(-111)-oriented monoclinic HfO$_{2}$ after surface hydroxylation (2.3 × 10¹⁴ terminal and 2.3 × 10¹⁴ bridging OH groups/cm²), surface Hf atom (bonded to 6 O, and to N of the adsorbate; 1.8 Å below the adsorbate-free surface's top heavy atom) beside intact adsorbed HNEtMe, coverage 0.76 per nm²; r²SCAN+rVV10; shortest Hf-O bond distance: 2.09 Å; length of the longest hafnium–oxygen bond: 2.26 Å; interatomic distance of the Hf-N bond (substrate to adsorbate): 2.44 Å